Simulation summary

- free-standing fluorite (Fm-3m) CeO$_2$(110) slab with 3 cation layers, clean surface: r²SCAN+rVV10 (remark: not checked against measurements) tensile (+) or compressive (−) surface stress along the cell's 5.43 Å axis -0.06 N/m, surface stress f$_⊥$ (perpendicular to the 5.43 Å cell edge, positive for tension) 4.23 N/m, shear surface stress along the 5.43 Å cell edge (absolute value) 0.01 N/m